Simulation summary

Within r2SCAN + SOC, conduction-band electrons in Sr2SiSe2S2 in P2_1/m is found to have a Seebeck coefficient at 300 K (doping 1e+18 per cm³) of -474 μV/K, a Seebeck coefficient at 300 K (doping 1e+19 per cm³) of -280 μV/K, a Seebeck coefficient at 300 K (doping 1e+20 per cm³) of -115 μV/K and a Seebeck coefficient at 300 K (doping 1e+21 per cm³) of -36 μV/K. Positive charge carriers (holes) in Ca6HfS8 in Fm-3m was studied in r2SCAN + SOC, where its Seebeck coefficient at 300 K (doping 1e+18 per cm³) equals 569 μV/K, its Seebeck coefficient at 300 K (doping 1e+19 per cm³) equals 372 μV/K, its Seebeck coefficient at 300 K (doping 1e+20 per cm³) equals 188 μV/K and its Seebeck coefficient at 300 K (doping 1e+21 per cm³) equals 75 μV/K. Positive charge carriers (holes) in PbF2 in Fm-3m was studied in r2SCAN + SOC, where its Seebeck coefficient at 300 K (doping 1e+18 per cm³) equals 875 μV/K, its Seebeck coefficient at 300 K (doping 1e+19 per cm³) equals 677 μV/K, its Seebeck coefficient at 300 K (doping 1e+20 per cm³) equals 479 μV/K and its Seebeck coefficient at 300 K (doping 1e+21 per cm³) equals 281 μV/K. Within HSE06 + SOC, conduction-band electrons in Sr3Be2O5 in P2_1/c is found to have a Seebeck coefficient at 300 K (doping 1e+18 per cm³) of -387 μV/K, a Seebeck coefficient at 300 K (doping 1e+19 per cm³) of -198 μV/K and a Seebeck coefficient at 300 K (doping 1e+20 per cm³) of -61 μV/K.